Computed values

Calculations on LaYRu$_4$Si$_4$ (Cmmm, #65) with PET-OMAD-S (machine-learned potential) yield a volume of 16.8 Å³/atom.